Simulation summary

A surface Ir atom (bonded to 9 Ir, and to P of the adsorbate; 1.1 Å below the adsorbate-free surface's top heavy atom) beside intact adsorbed PH3 on O-covered Ir(111) (0.25 ML, fcc sites, 2×2) (coverage 0.98 per nm²) was studied in r2SCAN+rVV10 (remark: at best metastable, as a reacted form is lower), where its shortest Ir-Ir bond distance equals 2.73 Å, its maximum Ir–Ir bond length equals 2.78 Å and its Ir–P bond length to the adsorbate equals 2.24 Å.